| crystal | space group | theory | hole effective mass m_h* harmonically averaged over directions [m_e] |
|---|---|---|---|
| AlIn2GaO6 | R3 | vdW-DF-cx | 1.678 |